Formula & Space group & Case & Functional & Mean outward shift of the defect site's first shell of neighbours [Å] & Largest shift of a host atom [Å] \\
\hline
bromine monochloride (BrCl) & Cmcm & neutral vacancy on the chlorine sublattice (V_Cl), 32-atom supercell & r2SCAN+D3(BJ) & -1.038 & 1.937 \\
LaHBr2 & P63/mmc & neutral vacancy on the lanthanum sublattice (V_La), 32-atom supercell & r2SCAN+D3(BJ) & -0.700 & 2.760 \\
MgBa3O & Pm-3m & neutral vacancy on the oxygen sublattice (V_O), 40-atom supercell & DFT-PBEsol & 0.215 & 0.215 \\
Sc5SbBi4 & Immm & neutral vacancy on the scandium sublattice (V_Sc) (site 1 of 3), 30-atom supercell & DFT-r2SCAN & -0.030 & 0.064 \\